{"compound": "cubic magnesia", "space_group": "Fm3̄m", "system": "interstitial O, net magnetization 0 μB (q = 0), 1 μB (q = -1)", "method": "DD-r2SCAN", "remark": "a lower electronic state was found; one charge is never the lowest (negative U); from an extrapolated curve; such barriers missed their lab check, and real ones can be far lower", "classical electron capture barrier at charge 0 from the configuration coordinate diagram [eV]": 0.24, "Marcus barrier for electron capture in charge state 0 [eV]": 0.15}
{"compound": "NbN", "space_group": "Fm-3m", "system": "under a constant hydrostatic pressure of 8 GPa, in tension along [100], other stresses relaxed, stress and strain counted from the hydrostatic state", "method": "DFT (r2SCAN)", "remark": "in r2SCAN the structure is unstable, or nearly so, even before it's strained", "enthalpy change ΔH at a tensile strain of 1% [meV/atom]": 2.3, "enthalpy change ΔH at a tensile strain of 2.5% [meV/atom]": 13.1, "enthalpy change ΔH at a tensile strain of 5% [meV/atom]": 46.3, "enthalpy change ΔH at a tensile strain of 7.5% [meV/atom]": 91.9, "enthalpy change ΔH at a tensile strain of 10% [meV/atom]": 144.3, "enthalpy change ΔH at a tensile strain of 12.5% [meV/atom]": 200.3}
{"compound": "gaseous SiCl(OH)3", "system": "name: chlorotrihydroxysilane", "method": "G0W0@ωB97X-D3(BJ)//ωB97X-D3(BJ)", "remark": "not checked against measurements", "electron binding energy of occupied level 7, numbered downward from the highest with degenerate levels taken together [eV]": 20.3, "electron binding energy of occupied level 8, numbered downward from the highest with degenerate levels taken together [eV]": 25.5, "electron binding energy of occupied level 9, numbered downward from the highest with degenerate levels taken together [eV]": 31.9, "electron binding energy of occupied level 10, numbered downward from the highest with degenerate levels taken together [eV]": 32.7}
{"compound": "wurtzite aluminum nitride", "system": "Ni dopant on an Al site, charge -1, spin 1, about Cs symmetry, nucleus: Al with 4 N at 1.85 to 1.92 Å, 3.06 Å from the atom with the most spin", "method": "r2SCAN on HSE06 geometries", "remark": "the isotropic part lacks core polarization", "isotropic hyperfine parameter a for ²⁷Al [MHz]": -2.37, "²⁷Al dipolar hyperfine coupling b (A_∥ = a_iso + 2b) [MHz]": 0.52}
{"compound": "β-gallium(III) oxide", "system": "Al–Mg complex (Al_Ga–Mg_Ga), lowest-energy configuration for each charge state", "method": "hybrid DFT (HSE06)", "remark": "the supercell may bias an open shell's anisotropy; not checked against measurements", "thermodynamic transition level ε(0/-1) relative to the valence band maximum at a hydrostatic volumetric strain of -1.5% [eV]": 0.822, "thermodynamic transition level ε(0/-1) relative to the valence band maximum at a hydrostatic volumetric strain of +1.5% [eV]": 0.849, "Fermi level above E_V at which the stable charge state changes between 0 and -1, with -2% biaxial strain in the (001) plane [eV]": 0.814, "Fermi level above E_V at which the stable charge state changes between 0 and -1, with +2% biaxial strain in the (001) plane [eV]": 0.752, "defect level E(0/-1) − E_v, uniaxially stressed along [100] to -1% strain [eV]": 0.837, "defect level E(0/-1) − E_v, uniaxially stressed along [100] to +1% strain [eV]": 0.830}
{"compound": "bare rutile SnO2(110)", "system": "reaction Sn(SCH3)* + CH3SH(g) → Sn(SCH3)2* + H* (on O) at a top Sn atom (originally bonded to 5 O), 1.29 nm² cell", "method": "RPBE//r2SCAN+rVV10", "remark": "not checked against measurements; a state may be metastable; sensitive to the slab's thickness", "energy change on ligand uptake [eV]": 0.06}
{"compound": "interstitial Cl in amorphous Ga-Zn oxide (Ga:Zn = 1:5)", "system": "at a site where it rests at charge -1 as a chloride ion, with Cl bonded to Zn at 2.35 Å, Zn at 2.47 Å, Fermi level at the conduction band minimum, against ½Cl2", "method": "HISS", "remark": "a learned potential made the glass; not checked against measurements; one site in one model; includes a lasting rearrangement of the glass", "formation energy of the defect in the -1 charge state [eV]": -1.11}
{"compound": "gas-phase dissociative ionization e⁻ + Zr(OMe)4(SMe2) → Zr(OMe)4 + Me2S⁺ + 2 e⁻", "method": "B2GP-PLYP-D3(BJ)//ωB97X-D3(BJ)", "remark": "not checked against measurements", "E_th (thermochemical, 0 K) [eV]": 8.97}